Simulation summary

monoclinic CoC2O4·2H2O by r2SCAN+U+rVV10 shifted to the HSE06 gap => photon energy hν at the 1 per micron onset of direct absorption 4.16 eV, theoretical absorption onset relative to the band gap 0.09 eV, photon energy hν at the 10 per micron onset of direct absorption 5.83 eV, direct absorption coefficient at 589 nm 0.00 per μm, ideal solar cell efficiency for a 0.5 μm thick absorber with direct absorption only 0.0 %
B1 Hf1 Ru3 (#221) by DFT-r2SCAN (remark: metallic, and in good metals electrons carry most of the heat) => ratio of bulk modulus to shear modulus 1.65, longitudinal sound velocity 6.27 km/s, shear wave velocity 3.63 km/s, average elastic wave velocity v_m 4.02 km/s, Debye characteristic temperature 501 K, κ_ph,min 1.3 W/m·K
Ge1 Nb1 Ta1 (#62) by DFT-r2SCAN => resistivity × MFP, worst axis 30.6 ×10⁻¹⁶ Ω m²
Mg1 Rh3 Y2 (#164) by DFT-r2SCAN => ε_1 at 633 nm -7.3, ε_2 at 633 nm 13
C17H14CuN5S (P-1) by r2SCAN+rVV10 => 3d orbital population per Cu atom (occupied states) 9.7, barycentre of the filled part of the Cu 3d band referenced to the valence band edge E_v -0.94 eV, 2p orbital population per C atom (occupied states) 2.5, barycentre of the filled part of the C 2p band referenced to the valence band edge E_v -6.41 eV, 2p orbital population per N atom (occupied states) 3.2, barycentre of the filled part of the N 2p band referenced to the valence band edge E_v -6.00 eV
CsRbCl2F2 (I4mm) by r2SCAN+SOC => spin splitting ΔE_VB 0.00 meV, energy separation of the spin-split conduction bands 0.00 meV
ScGeTe3 (P21/m) by r2SCAN+rVV10 => Im ε_inter at ħω = 0.5 eV 10, Im ε_inter at ħω = 0.75 eV 21, Im ε_inter at ħω = 1 eV 10, Im ε_inter at ħω = 1.25 eV 11, Im ε_inter at ħω = 1.5 eV 10, Im ε_inter at ħω = 2 eV 12
C18H48GeSi4 (#146) by r2SCAN+rVV10 => Ge-site V_zz -0.98 ×10²¹ V/m², electric field gradient asymmetry η at the germanium nucleus 0.00, magnitude of C_Q(Ge) 4.66 MHz, highest-frequency Ge NQR line 0.777 MHz